Computed values

r²SCAN+rVV10 with HSE06 band edges predicts that 1L-SnS<sub>2</sub>/1L-In2Se3-tet (remark: this method failed a lab check: barrier for holes) has a band offset VBM(In<sub>2</sub>Se<sub>3</sub>-tet) − VBM(SnS<sub>2</sub>) of 1.86 eV.
r²SCAN+rVV10 with HSE06 band edges gives TiNBr on InSe (remark: this method failed a lab check: barrier for holes) a band offset VBM(InSe) − VBM(TiNBr) of 0.471 eV.
r²SCAN+rVV10 with HSE06 band edges predicts that 1L-PtS<sub>2</sub>/1L-HfSe<sub>2</sub> (remark: this method failed a lab check: barrier for holes) has a band offset VBM(HfSe<sub>2</sub>) − VBM(PtS<sub>2</sub>) of 1.00 eV.
r²SCAN+rVV10 with HSE06 band edges predicts that 1L-HfS<sub>2</sub>/1L-SiH (remark: this method failed a lab check: barrier for holes) has a band offset VBM(SiH) − VBM(HfS<sub>2</sub>) of 1.35 eV.
r²SCAN+rVV10 with HSE06 band edges gives 1L-HfSSe/1L-Mo<sub>x</sub>W<sub>1−x</sub>Te<sub>2</sub> (x = 0.25) (remark: unreliable, as it has next to no gap; this method failed a lab check: barrier for holes) a band offset VBM(Mo<sub>0.25</sub>W<sub>0.75</sub>Te<sub>2</sub>) − VBM(HfSSe) of 1.27 eV.
r²SCAN+rVV10 with HSE06 band edges gives 1L-HfSSe/1L-PdS<sub>2</sub> (remark: this method failed a lab check: barrier for holes) a band offset VBM(PdS<sub>2</sub>) − VBM(HfSSe) of -0.0322 eV.
r²SCAN+rVV10 with HSE06 band edges gives 1L-SnSe<sub>2</sub>/1L-PtSe<sub>2</sub> (remark: this method failed a lab check: barrier for holes) a band offset VBM(PtSe<sub>2</sub>) − VBM(SnSe<sub>2</sub>) of 0.678 eV.
r²SCAN+rVV10 with HSE06 band edges gives 1L-PtO<sub>2</sub>/1L-TeO<sub>2</sub> (remark: this method failed a lab check: barrier for holes) a band offset VBM(TeO<sub>2</sub>) − VBM(PtO<sub>2</sub>) of 1.52 eV.
r²SCAN+rVV10 with HSE06 band edges predicts that 1L-WSeTe/1L-MoSe<sub>2</sub> (remark: this method failed a lab check: barrier for holes) has a band offset VBM(MoSe<sub>2</sub>) − VBM(WSeTe) of -0.872 eV.
r²SCAN+rVV10 with HSE06 band edges predicts that 1L-WSSe/1L-PtSTe (remark: this method failed a lab check: barrier for holes) has a band offset VBM(PtSTe) − VBM(WSSe) of 0.256 eV.
r²SCAN+rVV10 with HSE06 band edges predicts that 1L-ZrSe<sub>2</sub>/1L-WS<sub>2</sub> (remark: this method failed a lab check: barrier for holes) has a band offset VBM(WS<sub>2</sub>) − VBM(ZrSe<sub>2</sub>) of 0.117 eV.
r²SCAN+rVV10 with HSE06 band edges predicts that 1L-PtTeS/1L-WS<sub>2</sub> (remark: this method failed a lab check: barrier for holes) has a band offset VBM(WS<sub>2</sub>) − VBM(PtTeS) of 0.600 eV.
r²SCAN+rVV10 with HSE06 band edges gives 1L-PtTeS/1L-MoSeTe (remark: unreliable, as it has next to no gap; this method failed a lab check: barrier for holes) a band offset VBM(MoSeTe) − VBM(PtTeS) of 1.12 eV.
r²SCAN+rVV10 with HSE06 band edges predicts that 1L-SnSe<sub>2</sub>/1L-WSe<sub>2</sub> (remark: this method failed a lab check: barrier for holes) has a band offset VBM(WSe<sub>2</sub>) − VBM(SnSe<sub>2</sub>) of 1.23 eV.
r²SCAN+rVV10 with HSE06 band edges predicts that SnS2 on MoO3 (remark: this method failed a lab check: barrier for holes) has a band offset VBM(MoO<sub>3</sub>) − VBM(SnS<sub>2</sub>) of -2.05 eV.
r²SCAN+rVV10 with HSE06 band edges gives 1L-MoO<sub>3</sub>/1L-GaSe (remark: unreliable, as it has next to no gap; this method failed a lab check: barrier for holes) a band offset VBM(GaSe) − VBM(MoO<sub>3</sub>) of 2.37 eV.
r²SCAN+rVV10 with HSE06 band edges predicts that SiH on PtO2 (remark: unreliable, as it has next to no gap; this method failed a lab check: barrier for holes) has a band offset VBM(PtO<sub>2</sub>) − VBM(SiH) of -2.42 eV.
r²SCAN+rVV10 with HSE06 band edges gives HfSeS on HfSe2 (remark: this method failed a lab check: barrier for holes) a band offset VBM(HfSe<sub>2</sub>) − VBM(HfSeS) of 0.259 eV.
r²SCAN+rVV10 with HSE06 band edges gives 1L-WTeS/1L-MoTeS (remark: this method failed a lab check: barrier for holes) a band offset VBM(MoTeS) − VBM(WTeS) of -0.161 eV.
r²SCAN+rVV10 with HSE06 band edges gives BiOBr on HfSeS (remark: this method failed a lab check: barrier for holes) a band offset VBM(HfSeS) − VBM(BiOBr) of 1.77 eV.
r²SCAN+rVV10 with HSE06 band edges gives 1L-MoS<sub>2</sub>/1L-MoO<sub>3</sub> (remark: unreliable, as it has next to no gap; this method failed a lab check: barrier for holes) a band offset VBM(MoO<sub>3</sub>) − VBM(MoS<sub>2</sub>) of -2.47 eV.
r²SCAN+rVV10 with HSE06 band edges gives PtSeTe on GaS (remark: this method failed a lab check: barrier for holes) a band offset VBM(GaS) − VBM(PtSeTe) of -2.00 eV.
r²SCAN+rVV10 with HSE06 band edges gives 1L-ZrSeS/1L-PdS<sub>2</sub> (remark: this method failed a lab check: barrier for holes) a band offset VBM(PdS<sub>2</sub>) − VBM(ZrSeS) of -0.0332 eV.